Calculated properties

Within DFT-PBE, magnesium molybdate (MgMoO4) (space group F-43m, no. 216) is found to have a magnetic moment of 0.00 μB/atom.